First-principles data

aqueous cleavage of the In-O bond of In(OH)2(H2O)-OGa(OH)2(H2O) (a cluster model of an oxide of In, Ga, Zn or Sn, such as IGZO or ITO) by oxalic acid, 3 added explicit waters, c(etchant) = 1 mol/L, via initial addition of the new group to the metal
functional: r2SCAN-D4/SMD//B3LYP-D4
remark: this method missed its lab check; includes the metal's uptake of water; the metal may hold too few waters; forms with a further bridge, which can be much lower, were left out
Gibbs energy of the reactant complex relative to the separated reactants (25 °C): -19.8 kJ/mol
Gibbs energy of the first transition state relative to the separated reactants (In-O forms, 25 °C): 0.6 kJ/mol
Gibbs energy of the first intermediate relative to the separated reactants (with the bond whole and a new group other than water on the metal, 25 °C): -56.8 kJ/mol
Gibbs energy of the second intermediate relative to the separated reactants (with the bond whole and a new group other than water on the metal, 25 °C): -115.5 kJ/mol
Gibbs energy of the third transition state relative to the separated reactants (In-O breaks, 25 °C): -46.3 kJ/mol
Gibbs energy of the product complex relative to the separated reactants (25 °C): -81.3 kJ/mol

second intermediate in the aqueous cleavage of the Hf-O bond of Hf(OH)3-OY(OH)2(H2O) (a cluster model of doped or mixed HfO2) by HF2⁻, 3 further explicit waters, etchant at 1 mol/L, a path on which the metal first binds the new group; at this point: with the bond whole and a new group other than water on the metal
functional: B3LYP-D4/C-PCM
Hf-O distance (bond to the leaving group): 2.462 Å
Hf-F distance (new bond): 2.037 Å
angle between the new bond and the bond to the leaving group: 83 degrees

non-crystalline AlOF, reaction Al(acac)* + 2 F* → Al vacancy + AlF2(acac)(g) at a top Al atom (originally bonded to 4 F and 2 O), rebuilt surface structure, A_cell = 1.39 nm²
functional: HSE06-D3(BJ)//r2SCAN+rVV10
remark: not checked against measurements; one site of one small amorphous model
desorption energy of the etch product: 5.18 eV

near-interfacial V_O center in the Al2O3 (amorphous)/β-Ga2O3(-201) stack, 2.6 Å from interface 2 in a-Al2O3, coordinated by 3 Al
functional: DFT (r2SCAN)
remark: one site in one model; a metastable level in HSE06; the same calculation in HSE06 missed its lab check
transition level above valence band of β-Ga2O3 (+1/0): 2.66 eV

pair of neutral As and W atoms in vacuum, lowest-lying state found, rV(r)/(Z_1Z_2) in atomic units
functional: scalar-relativistic r2SCAN
remark: not checked against measurements
screening function (0.8 Å apart): 0.0111
screening function (0.9 Å apart): 0.00763

SiMe2(NMe2)2 adsorbed on Ru(0001), with a full layer of H in fcc hollows, associative (non-dissociative) adsorption at 0.99 nm⁻²
functional: r2SCAN+rVV10
remark: at best metastable, as a reacted form is lower in r2SCAN+rVV10
deformation energy of the surface: 0.01 eV
deformation energy of the adsorbate: 0.36 eV
interaction energy of the deformed adsorbate and surface: -1.09 eV
nonlocal dispersion term of the adsorption energy: -0.75 eV

non-crystalline GaF3, reaction Ga* + 3 F* + 3 Al(CH3)3(g) → Ga vacancy + Ga(CH3)3(g) + 3 AlF(CH3)2(g) at a top Ga atom (originally bonded to 5 F), surface area of 1.39 nm² per cell
functional: RPBE//r2SCAN+rVV10
remark: r2SCAN+rVV10 missed its lab check on which materials etch; one site of one small amorphous model
overall reaction energy per atom removed: -1.63 eV

anatase TiO2 with 4 Ge for Ti in 8 formula units, one quasi-random cell, stress-free
functional: DFT (PBEsol)
remark: the same calculation in r2SCAN+rVV10 missed its lab check; these methods wrongly put other TiO2 phases below rutile
energy relative to the rutile phase: 49.0 meV per formula unit